First-principles data

formula  space group  system  method  remark  result
tin ditelluride  Pa3̄  As substituting for Te (As(Te)), 1 in every 16 substituted  PET-OMat-S (machine-learned potential)  -  substitution energy E_sub 0.38 eV
HfNbCN  R3m  O substituting for N, 1 in 7  DFT (LDA)  -  DOS near E_F (about ±0.4 eV) 0.318 states/eV per atom
ordered Sn₀.₂₅Si₀.₂₅Ge₀.₅  P6₃mc  (101̄0)-oriented surface, film thickness: 10.7 Å, termination: H  DFT-PBEsol  -  IP 4.35 eV
YTaCl₈  P2  -  DFT (LDA)  doubtful  hole conductivity effective mass (directional harmonic mean) 2.353 m_e
Li₂AsPSe₄  P1  -  DFT-PBE  -  cell volume per atom 22.4 Å³ per atom
Ag₂Al₅  R3̄m  neutral vacancy on the Al sublattice (V(Al)) (site 1 of 3), 28-atom supercell  DFT-PBEsol  -  average outward displacement of the defect's nearest neighbors -0.026 angstrom; displacement d_max of the most displaced host atom 0.067 angstrom
L12 hafnium trialuminide  -  -  DFT-PBE  doubtful  ⟨v_F⟩ 7.697 10⁵ m/s
CuAgTi₃TeP₆O₂₄  R3  -  DFT-PBEsol  doubtful  average electron effective mass 6.71 m_e